First-principles data

formula; symmetry; case; theory; remark; result; expt.
Hf3Al3C5; P63/mmc; -1% (0001) biaxial strain; CHGNet 0.3.0 (machine-learned potential); -; "strain energy E_s 2.324 meV per atom; direction-averaged in-plane stress σ_ip (positive for tension) -2.936 GPa"; -
CuMgSe2; R3m; +2% [0001] uniaxial strain, lateral dimensions fixed; RPBE; -; "density of states within about 0.2 eV of the Fermi energy 0.730 states/eV per atom; average Fermi velocity 2.927 10⁵ m/s; strain energy E_s 2.100 meV per atom; stress along the uniaxial loading direction (positive for tension) 1.313 GPa"; -
ordered InP0.75As0.25; Pmm2; -; r2SCAN; -; formation energy per atom -0.37 eV atom⁻¹; -
ordered InAs0.5Sb0.5; P3m1; under 1.5 GPa pressure; AM05; without LO-TO splitting; highest phonon wavenumber at q = 0 (without LO–TO splitting) 209 cm-1; -
ZnSc2SiO6; I4/m; at 2 GPa; LDA; -; computed energy gap 1.96 eV; -
Co2Ni2SiGe3; Pm; -; PBEsol; -; atomic volume 12.6 Å³ per atom; -
Ta2NbCN2; Pm; -1.5% (100) biaxial strain; PBE; -; "density of states within about 0.2 eV of the Fermi energy 0.225 states/eV per atom; strain energy E_s 9.802 meV per atom; direction-averaged in-plane stress σ_ip (positive for tension) -9.085 GPa"; -
Sr2HfRuO6; I4/m; -; RPBE; -; formation energy per atom -2.53 eV atom⁻¹; -
TiReS3Se; P3m1; -3% biaxial strain in (0001), no Poisson relaxation; LDA; -; computed energy gap 0.00 eV; -
fcc titanium; -; -; SCAN; -; "density of states within about 0.2 eV of the Fermi energy 1.602 states/eV per atom; average Fermi velocity 3.450 10⁵ m/s; Hill-averaged shear modulus G_H 43.42 GPa; Young's modulus (Voigt–Reuss–Hill average) 115.6 GPa; elastic modulus C11 138.2 GPa; elastic modulus C12 102.1 GPa"; "Ti (P63/mmc): Young's modulus = 115.7 GPa (293 K); Ti (α (hcp), P63/mmc): shear modulus = 44 GPa (293 K)"
ScRh3Co3P4; Pm; -; LDA; -; computed energy gap 0.00 eV; -
ScTiC2; R-3m; -2% uniaxial strain along [0001]; SevenNet-l3i5 (machine-learned potential); -; "strain energy E_s 4.739 meV per atom; stress along the uniaxial loading direction (positive for tension) -6.629 GPa"; -